{"compound": "CaAlSiN3", "space_group": "Cc, #9", "method": "GGA-PBEsol", "max. atomic displacement (electron polaron) [Å]": 0.000}